Computed values

* In substituting for Al at the (211) twin boundary in θ-CuAl2, substituting for Al 0.7 Å from the boundary plane, one solute atom per 0.74 nm²: DFT-r2SCAN (remark: not checked against measurements) energy of the segregated solute minus that of the solute on a substitutional site in bulk CuAl2 -0.04 eV
* W substituting for Cu at the coincidence interface of Al-terminated θ-CuAl2(001) with Ta-terminated WC-type TaN(0001), substituting for Cu 3.1 Å from the interface plane, one solute atom per 1.08 nm², matched at 3:15 surface cells, rotated by 15°, TaN strained by 0.1% and -3.7%: DFT-r2SCAN (remark: not checked against measurements; an idealized interface, with no sites tried inside the TaN) energy of the segregated solute minus that of the solute on a substitutional site in bulk CuAl2 -1.38 eV